DFT results

WTe₄Cl₆ (C2/c) / r²SCAN+rVV10 (remark: the magnetic order is undecided) / largest atomic moment 0.56 μB / magnetisation 0.00 T / lead of parallel spins over the best other order 0.0 meV per magnetic atom
V₄Ti₂O₉ (P3̄c1) / r2SCAN / largest atomic moment 1.67 μB / magnetisation 0.00 T / lead of parallel spins over the best other order -112 meV per magnetic atom
β-MoMgO₄, antisite O on the Mg sublattice (O_Mg) / r²SCAN, against HSE06's band edges / defect's donor level, below the conduction-band bottom 3.62 eV / defect's acceptor level, above the valence-band top 1.57 eV / defect's deepest level, from the nearer band edge 2.26 eV
Ga₇La₂₄SbO₄₈ (Cm) / PBEsol / volume 15.6 Å³/atom
WO₂F₂ (Pmc2₁) / r²SCAN+D4 / calculated band gap of a free layer 2.89 eV
Nb₄Ra₅O₁₅ (P3̄m1) / r²SCAN+rVV10 / density 8.08 g/cm³ / energy above competing phases -48 meV/atom / cohesive energy 6.45 eV/atom
Cd₂Pt₃(111) slab (P4/m) / r2SCAN / surface energy 1.44 J/m2
cryolite-type CuNa₃F₆ (P2₁/c) / r²SCAN+rVV10 / elongation of the equilibrium shape 1.037 / flatness of the equilibrium shape 1 / share of the equilibrium shape on its main form of face 25 % / mean surface energy of the equilibrium shape 0.67 J/m² / formation energy of a 5 nm particle -2.498 eV per atom / sphericity of the equilibrium shape 0.94
Cd₇Si₈SbAs₄P₁₂ (P1) / r²SCANh / magnetic moment 0.00 μB/atom
Ga₂Y(101̄2) slab (P6/mmm) / r2SCAN / surface energy 1.39 J/m2
Ti₃₆F (P3̄m1), no spin / r2SCAN / density 4.60 g/cm³ / cohesive energy 4.67 eV/atom / states at Fermi level 0.817 per eV per atom
RhTiAs(210) slab (Pnma) / r2SCAN / work function 4.37 eV
ordered Ag₂Te₀.₅S₂.₅ (P1̄) / HSE06 / calculated least direct gap 1.41 eV
Ir₂Sc₆O (P2₁/c) / r2SCAN / formation energy -1.29 eV/atom
Ir₈MnNi₇La₁₆O₄₈ (P1̄) / r²SCAN+U (remark: the magnetic order is undecided) / magnetic moment 0.09 μB/atom
AuRh₂Hf(212) slab (P4/mmm) / r2SCAN / surface energy 2.23 J/m2
Ti₈Al₇SbN₁₆(011) slab (P1̄) / r2SCAN / work function 4.60 eV
Ti₂P(112̄1) slab (P6̄2m) / RPBE / adsorption energy of whole H2O in RPBE -0.86 eV
Er₄Sb₃Se(011̄8) slab (R3̄m) / r2SCAN (remark: on (01−18), next to Er) / barrier to splitting gaseous H2 in r2SCAN 0.902 eV / barrier to splitting adsorbed H2 in r2SCAN 1.13 eV / transition-state energy for splitting H2 in r2SCAN 0.90 eV / energy of H2's fragments side by side in r2SCAN 0.20 eV
AlScMgO₄ (C2/m) / r²SCAN+rVV10 / formation energy -3.44 eV/atom
ordered CdTe₀.₂₅S₀.₇₅ (P4̄3m) / r²SCAN+rVV10 / calculated band gap 1.08 eV
MoY₇Lu₈O₂₄(101̄0) slab (P3̄m1) / r2SCAN (remark: may be polar) / surface energy 1.22 J/m2
Bi₂Te₂S(0001) slab (R3̄m) / r²SCAN+rVV10 / surface energy 0.15 J/m2
OsTa₈ (I4/mmm) / r2SCAN (remark: 65% if the elements aren't told apart) / share of the equilibrium shape on its main form of face 41 %